Calculated properties

When ZnSnO3 in Amm2 is calculated with CAM-B3LYP, the calculated electronic band gap is 5.22 eV. When ZnSnO3 (phase not stated) is measured, the band gap is 3.5 eV (1e+20 carriers per cm³).
When monoclinic HfO2 in P21/c (at 4 GPa) is calculated with DFT-r2SCAN, the calculated electronic band gap is 4.68 eV. Measurements on HfO2 (monoclinic, P21/c) at ambient pressure find a band gap of 5.8 eV.